Simulation summary

Within AMSET without the carriers' screening of phonons (r2SCAN's bands fitted to HSE06's, with spin-orbit coupling), ZnO (zinc oxide) is found to have a Fröhlich scattering fraction for electrons in the impurity-free crystal at 900 K of 93 %, an n-type power factor anisotropy at 900 K (AMSET, best-axis peak over worst-axis value at the same doping) of 1.0, a (S²σ)_max along the best-performing axis (n-type, T = 900 K, AMSET) of 3.5 μW/(cm K²), an electrical conductivity σ calculated with AMSET for 10¹⁹ cm⁻³ electron doping at 900 K of 38 S/cm and a μ_e (n = 10¹⁹ cm⁻³, 900 K, AMSET) of 24 cm2/V·s. Within AMSET without the carriers' screening of phonons (r2SCAN's bands fitted to HSE06's, with spin-orbit coupling), Ag2AlInTe4 (I-4) (temperature: 900, bands: hse06, carriers: electrons, doping: 19) is found to have a Fröhlich scattering fraction for electrons in the impurity-free crystal at 900 K of 90 %, a polar optical phonon scattering rate of electrons in the pure crystal at 900 K of 66.4 per ps and a thermoelectric power from AMSET for 10¹⁹ electrons/cm³ at 900 K of -197 μV/K. Within AMSET without the carriers' screening of phonons (r2SCAN's bands fitted to HSE06's, with spin-orbit coupling), TlCuHfS3 (Pnma) is found to have a Fröhlich scattering fraction for electrons in the impurity-free crystal at 900 K of 97 %, an n-type power factor anisotropy at 900 K (AMSET, best-axis peak over worst-axis value at the same doping) of 31.9, a (S²σ)_max along the best-performing axis (n-type, T = 900 K, AMSET) of 16.6 μW/(cm K²), an electrical conductivity σ calculated with AMSET for 10¹⁹ cm⁻³ electron doping at 900 K of 4 S/cm and a μ_e (n = 10¹⁹ cm⁻³, 900 K, AMSET) of 2 cm2/V·s. MgTe2 (magnesium ditelluride) (Pnnm) (temperature: 900, bands: hse06, carriers: electrons, doping: 19) was studied in AMSET without the carriers' screening of phonons (r2SCAN's bands fitted to HSE06's, with spin-orbit coupling), where its Fröhlich scattering fraction for electrons in the impurity-free crystal at 900 K equals 84 %, its polar optical phonon scattering rate of electrons in the pure crystal at 900 K equals 197.2 per ps, its electrical conductivity σ calculated with AMSET for 10¹⁹ cm⁻³ electron doping at 900 K equals 20 S/cm and its thermoelectric power from AMSET for 10¹⁹ electrons/cm³ at 900 K equals -490 μV/K. Within AMSET without the carriers' screening of phonons (r2SCAN's bands fitted to HSE06's, with spin-orbit coupling), Bi2CaMg4Sn (Amm2) is found to have a Fröhlich scattering fraction for electrons in the impurity-free crystal at 900 K of 91 %, an n-type power factor anisotropy at 900 K (AMSET, best-axis peak over worst-axis value at the same doping) of 8.9, a (S²σ)_max along the best-performing axis (n-type, T = 900 K, AMSET) of 36.5 μW/(cm K²), an electrical conductivity σ calculated with AMSET for 10¹⁹ cm⁻³ electron doping at 900 K of 143 S/cm and a μ_e (n = 10¹⁹ cm⁻³, 900 K, AMSET) of 36 cm2/V·s. Ag2AlInO4 (P-3m1) was studied in AMSET without the carriers' screening of phonons (r2SCAN's bands fitted to HSE06's, with spin-orbit coupling), where its Fröhlich scattering fraction for electrons in the impurity-free crystal at 900 K equals 93 %, its n-type power factor anisotropy at 900 K (AMSET, best-axis peak over worst-axis value at the same doping) equals 1.2, its (S²σ)_max along the best-performing axis (n-type, T = 900 K, AMSET) equals 3.8 μW/(cm K²), its electrical conductivity σ calculated with AMSET for 10¹⁹ cm⁻³ electron doping at 900 K equals 22 S/cm and its μ_e (n = 10¹⁹ cm⁻³, 900 K, AMSET) equals 14 cm2/V·s. TaCu3Po4 (Fmm2) was studied in AMSET without the carriers' screening of phonons (r2SCAN's bands fitted to HSE06's, with spin-orbit coupling), where its Fröhlich scattering fraction for electrons in the impurity-free crystal at 900 K equals 90 %, its n-type power factor anisotropy at 900 K (AMSET, best-axis peak over worst-axis value at the same doping) equals 1.5, its (S²σ)_max along the best-performing axis (n-type, T = 900 K, AMSET) equals 31.0 μW/(cm K²), its electrical conductivity σ calculated with AMSET for 10¹⁹ cm⁻³ electron doping at 900 K equals 15 S/cm and its μ_e (n = 10¹⁹ cm⁻³, 900 K, AMSET) equals 9 cm2/V·s. Within AMSET without the carriers' screening of phonons (r2SCAN's bands fitted to HSE06's, with spin-orbit coupling), Se4Sn2Zr (C2/m) is found to have a Fröhlich scattering fraction for electrons in the impurity-free crystal at 900 K of 96 %, an n-type power factor anisotropy at 900 K (AMSET, best-axis peak over worst-axis value at the same doping) of 116.5, a (S²σ)_max along the best-performing axis (n-type, T = 900 K, AMSET) of 26.2 μW/(cm K²), an electrical conductivity σ calculated with AMSET for 10¹⁹ cm⁻³ electron doping at 900 K of 8 S/cm and a μ_e (n = 10¹⁹ cm⁻³, 900 K, AMSET) of 5 cm2/V·s. LaNa6Sb3 (R-3m) was studied in AMSET without the carriers' screening of phonons (r2SCAN's bands fitted to HSE06's, with spin-orbit coupling), where its Fröhlich scattering fraction for electrons in the impurity-free crystal at 900 K equals 96 %, its n-type power factor anisotropy at 900 K (AMSET, best-axis peak over worst-axis value at the same doping) equals 177.2, its (S²σ)_max along the best-performing axis (n-type, T = 900 K, AMSET) equals 12.1 μW/(cm K²), its electrical conductivity σ calculated with AMSET for 10¹⁹ cm⁻³ electron doping at 900 K equals 16 S/cm and its μ_e (n = 10¹⁹ cm⁻³, 900 K, AMSET) equals 6 cm2/V·s. Within AMSET without the carriers' screening of phonons (r2SCAN's bands fitted to HSE06's, with spin-orbit coupling), Ag3Au3Ge10P12 (C2) is found to have a Fröhlich scattering fraction for electrons in the impurity-free crystal at 900 K of 92 %, an n-type power factor anisotropy at 900 K (AMSET, best-axis peak over worst-axis value at the same doping) of 1.0, a (S²σ)_max along the best-performing axis (n-type, T = 900 K, AMSET) of 64.0 μW/(cm K²), an electrical conductivity σ calculated with AMSET for 10¹⁹ cm⁻³ electron doping at 900 K of 251 S/cm and a μ_e (n = 10¹⁹ cm⁻³, 900 K, AMSET) of 156 cm2/V·s.